crystal; space group; system; theory; remark; result
gaseous AlHF2; -; -; PBE0-D3(BJ); -; "dipole moment 1.41 D; HOMO energy -10.16 eV; computed HOMO-LUMO gap 9.16 eV; zero-point energy 30.7 kJ/mol; standard entropy at 298 K 265 J/(mol K); harmonic wavenumber of the strongest infrared band 924 cm-1"
a-In–Ga–Zn–O with cation ratio In:Ga:Zn = 1:1:2; -; "O atom (bonded to 1 In and 2 Zn; to 1 In and 3 Zn without the defect; 2.95 Å from the defect) at an O vacancy (charge 0; the missing O was bonded to 2 In and 1 Ga; nearest metals In at 2.0 Å, In at 2.4 Å, Ga at 2.6 Å, Zn at 3.1 Å and In at 3.8 Å)"; r2SCAN; "such values missed their lab check; a learned potential made the glass"; "quadrupole coupling C_Q of ¹⁷O 4.05 MHz; field-gradient asymmetry η 0.83"
cleavage of fluorine from surface-bound SiCl₂F₂, with SiCl₂F and F both staying adsorbed, on Mo₅Si₃(110) terminated by silicon; -; -; r²SCAN+rVV10//rev-vdW-DF2; not checked against measurements; reaction energy (each species adsorbed separately) -0.52 eV
reaction NbBr₅* + SiI₃* → NbBr₄* + SiBrI₃* on the Si-terminated NbSi₂(10-12) surface; -; -; optB88-vdW//rev-vdW-DF2; this method puts whole depositions too far uphill; reaction energy (each species adsorbed separately) 0.54 eV
trisilylamine adsorbed on bare θ-TaN(0001), ending in Ta; -; non-dissociative adsorption, θ = 1.12 nm⁻²; vdW-DF2; "the same calculation in r2SCAN+rVV10 missed its lab check; the surface is metastable, as it has a lower form; at best metastable, as a reacted form is lower in r2SCAN+rVV10"; adsorption energy (negative if bound) -4.35 eV
c-indium sesquioxide; -; Mo replacing In, 6-fold O-coordinated In site, mean distance 2.19 Å, total magnetic moment 1 μB for q = +2 and 2 μB for q = +1, metastable configuration for q = +2; HSE06; "the host also self-traps holes; such values missed their lab check"; emission width at 0 K (hole capture at charge +1) 0.52 eV
a-Al₂O₃ with an OH site density of 7.2 sites/nm²; -; "Mo(CO)6 adsorbed on a full inhibitor layer of HCOOH (bound by HCOOH + OH* → CHO2* + H2O; 4.5 per nm²), less one molecule per cell,, 1.11 nm² surface unit cell"; r²SCAN+rVV10; "not checked against measurements; one patch of a glass that a learned potential made; the slab has a lower form"; molecular adsorption energy (negative if bound) -0.68 eV
gaseous CF3⁻; -; singlet, anion of: trifluoromethyl radical; ωB97X-D3(BJ); -; "C-F distance (center to ligand) 1.429 Å; F-C-F angle 100 degrees"
aqueous half-reaction [MnF(H2O)5]²⁺ + e⁻ ⇌ [MnF(H2O)5]⁺; -; -; PBE0-D3(BJ)/SMD//B3LYP-D4 with no outer waters and a literature proton hydration energy; "the same calculation in ωB97M-V/SMD missed its lab check; the method's mean absolute error on like measurements is 0.38 V"; standard reduction potential vs SHE 1.50 V
N on O's site in amorphous In-Zn oxide (In:Zn = 1:3); -; mean over sites; HISS; "a learned potential made the glass; not checked against measurements, and a related check on crystals missed; the sites that gave a value needn't be typical"; "reaction energy of filling the O vacancy (negative if favourable) (from ½N2, charge 0 when empty and -1 when filled, Fermi level at the conduction band minimum) -0.08 eV; reaction energy of filling the O vacancy (negative if favourable) (from ½N2, charge +2 when empty and -1 when filled, Fermi level at the conduction band minimum) -0.30 eV"
the gas-phase reaction ZrCl4(thf) → ZrCl4 + THF; -; thf: tetrahydrofuran; a collision-limit estimate on ωB97M-V//PBE0-D3(BJ); not checked against measurements; "log10 of an upper bound on the high-pressure rate constant in s⁻¹ (200 °C) 7.9; log10 of an upper bound on the high-pressure rate constant in s⁻¹ (300 °C) 9.6; log10 of an upper bound on the high-pressure rate constant in s⁻¹ (400 °C) 10.8"
gaseous TiCl(OH)2; -; name: chlorodihydroxotitanium; ωB97M-V without VV10//ωB97X-D3(BJ); -; dipole moment 3.27 D
amorphous In-Zn mixed oxide with a molar In-to-Zn ratio of 1:1; -; "Zn atom (neighbours O at 1.90, 1.97, 1.99 and 2.20 Å; nearest metal Zn at 2.91 Å; 2.77 Å from the defect) at an O vacancy (charge +2; the missing O was bonded to 2 In and 1 Zn; nearest metals In at 2.0 Å, In at 2.1 Å, Zn at 2.8 Å, Zn at 3.3 Å and Zn at 3.5 Å)"; r²SCAN ΔSCF; "not checked against measurements; a learned potential made the glass; without the cell's charged background, about 0.2 eV higher per unit of positive charge"; core-level Zn 2p binding-energy shift (relative to its element's mean in the defect-free film) 0.26 eV
SrPd₂Ge₂; I4/mmm, tetragonal; structure optimized with r2SCAN; PBEsol; -; "ballistic conductance per area (across the (001) plane) 0.623 ×10¹⁵ S/m²; ballistic conductance per area (across the (100) plane) 0.688 ×10¹⁵ S/m²; ballistic conductance per area (across the (110) plane) 0.661 ×10¹⁵ S/m²; ballistic conductance per area (across the (101) plane) 0.693 ×10¹⁵ S/m²; ballistic conductance per area (across the (111) plane) 0.677 ×10¹⁵ S/m²"
bare (0001)-oriented ruthenium surface; -; "Cl atom (in Cl2Si; bonded to Si, and to Ru of the surface) of reacted SiHCl3 (split into Cl2Si (on Ru), H (on Ru) and Cl (on Ru)), θ = 0.99 nm⁻²"; r²SCAN+rVV10; other products may be lower; "bond length Cl-Si 2.21 Å; bond length Cl-Ru (to the surface) 2.52 Å; height above the adsorbate-free surface's top heavy atom 2.5 Å"
stack of α-In2Se3-type In2S3 (fourfold side down), α-In2Se3-type In2S3 (fourfold side up) and α-In2Se3-type In2S3 (fourfold side down) (bottom to top) in AbBcA BaCcB CaAbC stacking; -; registry given bottom first, anions in caps; optB86b-vdW; not checked against measurements; "spacing between the facing atomic planes of layers 1 and 2 (from the bottom) 2.893 Å; spacing between the facing atomic planes of layers 2 and 3 (from the bottom) 2.953 Å"
two-atom system of uncharged Be and Rb in free space; -; pair energy minus the sum of the isolated-atom energies, lowest state found; scalar-relativistic PBE0; not checked against measurements; "interaction energy (0.1 Å apart) 10253.6 eV; interaction energy (0.125 Å apart) 7094.9 eV; interaction energy (0.15 Å apart) 5127.7 eV; interaction energy (0.2 Å apart) 2951.1 eV; interaction energy (0.25 Å apart) 1886.9 eV; interaction energy (0.3 Å apart) 1302.6 eV"
CN_ad → C_ad + N_ad on Al/Ni-terminated NiAl(110); -; -; r²SCAN+rVV10//rev-vdW-DF2; the same calculation in rev-vdW-DF2 missed its lab check; activation barrier from the adsorbed reactant 2.04 eV
two-atom system of uncharged O and Tl in free space; -; lowest state identified, spin-unrestricted SCF; scalar-relativistic r²SCAN; -; "net number of unpaired spins (1.1 Å apart) 1; net number of unpaired spins (1.2 Å apart) 1; net number of unpaired spins (1.3 Å apart) 1; net number of unpaired spins (1.4 Å apart) 1; net number of unpaired spins (1.5 Å apart) 1; net number of unpaired spins (1.6 Å apart) 1"
gaseous WO; -; name: tungsten monoxide; ωB97M-V//ωB97X-D3(BJ); a ground state's spin is unsure; ground-state spin multiplicity 3
aqueous conversion of [CeF3(H2O)5]⁺ (dodecahedral, singlet) to [CeF3(H2O)6]⁺ (tricapped trigonal prismatic, singlet); -; H₂O(l) used to balance the equation; ωB97M-V/SMD//B3LYP-D4 with 12 explicit outer waters and a learned potential's vibrations; "not checked against measurements; unsure by about 10 kJ/mol"; standard Gibbs energy change at 25 °C 26.0 kJ/mol
V_S near the interface of amorphous HfO₂ deposited on monolayer WS₂; -; 1.5 Å into the monolayer WS2 from interface 1, total charge 0, reaction: the S vacancy + H2 → 2 H on its cations; r²SCAN+rVV10 + harmonic transition-state theory; "one path at one site in one model; only H's modes are counted; no tunnelling; not checked against measurements"; "kinetic isotope effect on the forward rate, hydrogen over deuterium (at 125 °C) 1.5; kinetic isotope effect on the forward rate, hydrogen over deuterium (at 400 °C) 1.6; kinetic isotope effect on the reverse rate, hydrogen over deuterium (at 125 °C) 1.2; kinetic isotope effect on the reverse rate, hydrogen over deuterium (at 400 °C) 1.2"
gas-phase dissociative ionization e⁻ + AcOtBu → (CH3)3COCO + CH3⁺ + 2 e⁻; -; parent molecule: tert-butyl acetate; B2GP-PLYP-D3(BJ)//ωB97X-D3(BJ); this method's mean absolute error is over its lab check's limit; thermochemical threshold energy at 0 K 13.60 eV
amorphous WO3 with 4.1 OH per nm² (a model of tungsten's native oxide); -; "reaction [C4H10O3P]* + Ru(tmm)(CO)3 → [C4H10O3P]Ru(tmm)(CO)2* + CO (Ru(tmm)(CO)3 = tricarbonyl(trimethylenemethane)ruthenium) at a full inhibitor layer of butylphosphonic acid (bound by BuPO3H2 + OH* → PC4H10O3* + H2O; 1.4 per nm²), less one molecule per cell,, 1.46 nm² cell, gas at 10 Pa"; transition-state theory on rev-vdW-DF2//r²SCAN+rVV10; "not checked against measurements; an unconfirmed saddle; one patch of a glass that a learned potential made; with estimated vibrations"; "log10 of the net rate per site in s⁻¹, ignoring competing reactions (150 °C) -19.6; log10 of the net rate per site in s⁻¹, ignoring competing reactions (250 °C) -16.0; log10 of the net rate per site in s⁻¹, ignoring competing reactions (350 °C) -13.5"